Calculated properties

With PBE+D3(BJ), we obtain for WMoS2Se2 (Pm, #6) a harmonic average of the effective mass of holes over crystal directions of 0.768 m₀, a GH of 46.09 GPa, an aggregate Young's modulus Y (VRH) of 110.5 GPa and a polycrystalline Poisson's ratio ν (Hill average) of 0.199.
With PBEsol, we obtain for Na2Mg2SbP (Cm, #8) a harmonic average of the effective mass of holes over crystal directions of 0.372 m₀, a GH of 13.84 GPa, an aggregate Young's modulus Y (VRH) of 34.45 GPa, a frequency of the highest optical mode at Γ in the computed cell of 346.9 cm⁻¹, a mixing enthalpy with respect to P63mc NaMgP and P63mc NaMgSb of 15.03 meV/atom and a polycrystalline Poisson's ratio ν (Hill average) of 0.245.